- Y2Rh2Zn [No. 71]: r²SCAN+rVV10 energy of formation -0.80 eV/atom
- fluorite-type cobalt disilicide(111) surface [No. 225]: RPBE (remark: on (111), N next to Co and Si, H to Co) energy of NH3's fragments side by side in RPBE -0.75 eV